- Sc6GeTe5 (C2/m): r²SCAN+rVV10 elongation of the Wulff polyhedron 1.02, flatness of the minimum-surface-energy crystal shape 1.01, Wulff area fraction of the main facet family 60 %, surface energy weighted by Wulff facet area fractions 0.645 J/m2, E_f of a 5 nm nanoparticle -1.168 eV per atom, sphericity of the Wulff shape 0.83
- Hf4N3 (R-3m): r2SCAN elongation of the Wulff polyhedron 1.06, flatness of the minimum-surface-energy crystal shape 1, Wulff area fraction of the main facet family 95 %, surface energy weighted by Wulff facet area fractions 1.813 J/m2, E_f of a 5 nm nanoparticle -1.472 eV per atom, sphericity of the Wulff shape 0.82
- wolframite-type ScTaO4: r2SCAN elongation of the Wulff polyhedron 1.28, flatness of the minimum-surface-energy crystal shape 1.15, Wulff area fraction of the main facet family 30 %, surface energy weighted by Wulff facet area fractions 1.27 J/m2, E_f of a 5 nm nanoparticle -3.362 eV per atom, sphericity of the Wulff shape 0.93
- europium gallium silicide EuGaSi (P-6m2, no. 187): r2SCAN elongation of the Wulff polyhedron 1, flatness of the minimum-surface-energy crystal shape 1.03, Wulff area fraction of the main facet family 94 %, surface energy weighted by Wulff facet area fractions 0.867 J/m2, E_f of a 5 nm nanoparticle -0.485 eV per atom, sphericity of the Wulff shape 0.90
- lanthanum thorium nitride LaThN2 (R-3m, no. 166): r2SCAN elongation of the Wulff polyhedron 1, flatness of the minimum-surface-energy crystal shape 1.01, surface energy weighted by Wulff facet area fractions 1.009 J/m2, E_f of a 5 nm nanoparticle -1.538 eV per atom
- stannite Cu2ZnSiS4 (I-42m): r²SCAN+rVV10 elongation of the Wulff polyhedron 1, flatness of the minimum-surface-energy crystal shape 1.23, Wulff area fraction of the main facet family 31.2 %, surface energy weighted by Wulff facet area fractions 0.80 J/m2, E_f of a 5 nm nanoparticle -0.572 eV per atom, sphericity of the Wulff shape 0.96
- Zr5As2Te4 (R-3m, no. 166): r²SCAN+D4 elongation of the Wulff polyhedron 1, flatness of the minimum-surface-energy crystal shape 5.84, Wulff area fraction of the main facet family 75 %, surface energy weighted by Wulff facet area fractions 0.32 J/m2, E_f of a 5 nm nanoparticle -1.060 eV per atom, sphericity of the Wulff shape 0.57
- KSbTe2 (R-3m, no. 166): r²SCAN+rVV10 elongation of the Wulff polyhedron 1.14, flatness of the minimum-surface-energy crystal shape 1, Wulff area fraction of the main facet family 43 %, surface energy weighted by Wulff facet area fractions 0.30 J/m2, E_f of a 5 nm nanoparticle -0.526 eV per atom, sphericity of the Wulff shape 0.931